r²SCAN with HSE06 band edges run on zircon-type YVO₄, Mg-on-Y substitution, in the growth that favours it most finished: midgap formation energy = 1.50 eV
r²SCAN+rVV10 with HSE06 band edges run on chalcostibite CuSbS₂ (#62), Mg-on-Cu substitution, in the growth that favours it most finished: midgap formation energy = 0.80 eV